Computed values

- Sc6Pd5Sn (Cmmm): r²SCAN average Bader charge of Sc 1.58 e, average Bader charge of Pd -1.64 e, average Bader charge of Sn -1.27 e